First-principles data

crystal & space group & case & method & calculated bandgap energy [eV] & experimental value \\
\hline
BaAl$_{2}$O$_{4}$ & P6$_{3}$22 & - & HSE06 & 5.6 & BaAl2O4 (P63): band gap 5.8 eV (approximate) \\
C$_{4}$H$_{3}$BrN$_{2}$ & P2$_{1}$/c & under 4 GPa pressure & r2SCAN+D3(BJ) & 3.0 & - \\
RuW$_{3}$Ni$_{2}$Ag$_{2}$Al$_{8}$ & Fmmm & fixed RuW$_{3}$Ni$_{2}$Cu$_{2}$Al$_{8}$ cell & optB86b-vdW & 0.0 & - \\
SrRuO$_{3}$ & P6$_{3}$mc & under 20 GPa pressure & PBEsol & 0.0 & SrRuO3 (phase not stated) at ambient pressure: band gap 0 eV (metallic, no gap) \\